* indium arsenide [I-42d, No. 122]: DFT (PBE) ΔEf 0.01 eV per atom; vs experiment: InAs (F-43m): formation enthalpy = -58.6 kJ/mol (298 K)
* CaNi2Si [P63/mmc, No. 194]: r2SCAN meta-GGA ΔEf -0.55 eV per atom
* Hf3TiO8 [P-43m, No. 215]: r2SCANh ΔEf -3.68 eV per atom
* CsAgFeF6 [P4/nmm]: r2SCAN+U ΔEf -2.29 eV per atom